Computed values

According to PBEsol on HSE06 bands + SOC, B4P3Sb [Amm2, no. 38] (-0.75% strain applied along the [100] axis) (remark: doubtful) has an orientation-averaged electron mobility at 300 K of 775.2 cm²/Vs, a μe along the stress axis at 300 K of 567.2 cm²/Vs, a mean electron mobility transverse to the applied stress at 300 K of 879.2 cm²/Vs, a hole mobility μh at 300 K (averaged over directions) of 2123 cm²/Vs, a hole mobility parallel to the applied stress at 300 K of 3926 cm²/Vs and a 300 K mobility of holes averaged over directions perpendicular to the stress of 1222 cm²/Vs.
According to LDA, Li2MgGeS2Se2 [C2] has an atomic volume of 21.2 Å³/atom.
According to EAM (force field), Ti2PtAl3 intermetallic [Cmmm, no. 65] (remark: doubtful: it relaxed to a cell whose proportions differ from the given one's by over 8%; without LO-TO splitting) has an ω_max(Γ) of 297 1/cm.
At the r²SCAN level, Sn2Se3S [Fmm2, no. 42] shows a frequency of the lowest Γ-point optical mode (negative values denote imaginary frequencies) of -72.27 1/cm.
At the r²SCAN level, molybdenum aluminum germanide (Mo6AlGe) [Pm-3, no. 200] shows a DOS near EF (about ±0.4 eV) of 0.451 states/eV per atom, a G_VRH of 131.8 GPa, a Young's modulus (Voigt–Reuss–Hill average) of 335.5 GPa, a maximum phonon frequency at Γ (simulation cell) of 350.9 1/cm, a Poisson's ratio (Hill) of 0.273 and an aggregate compressional wave velocity VP of 6.742 km s⁻¹.
According to HSE06, Nb11Cu intermetallic [Immm, no. 71] has an atomic volume of 17.5 Å³/atom.
At the LDA level, Pt3Cd2 [P-3m1] shows a DOS near EF (about ±0.2 eV) of 0.575 states/eV per atom.
At the GGA-PBEsol level, BeAg2GeTe3Se [P1, no. 1] shows a ΔHf of -0.15 eV/atom.
According to r²SCAN, Ag2MgSiS3Se [Cm, no. 8] has a ΔHf of -0.74 eV/atom.
At the r²SCAN level, Ca8SnGeP2 [I4/mmm, no. 139] (at 2 GPa) shows a frequency of the lowest Γ-point optical mode (negative values denote imaginary frequencies) of 79.23 1/cm.
At the PET-OMat-S (machine-learned potential) level, TaNb2Mo3 intermetallic [Cmmm, no. 65] shows a bulk modulus of 214 GPa.
At the RS-DDH level, yttrium scandium aluminum nitride (YScAl2N4) [P4/mmm, no. 123] shows a calculated band-gap energy of 1.68 eV.
According to MS2, potassium lithium niobium oxide (KLiNb2O6) [R3, no. 146] (remark: doubtful: the cell and its end members may not have kept one structure) has a mixing enthalpy with respect to R3c LiNbO3 and R3c KNbO3 of 54.98 meV per atom.
At the GGA-PBEsol level, Co4Si3Ge5 [P-43m, no. 215] shows a ΔHf of -0.32 eV/atom.
According to CAM-B3LYP, InAl4As2Sb3 [Cm] has a calculated minimum direct band gap of 4.346 eV.
At the GFN1-xTB (tight binding) level, InAl4PAs4 [R3m, no. 160] ((0001) plane strained biaxially by +3%) shows an atomic volume of 23.4 Å³/atom.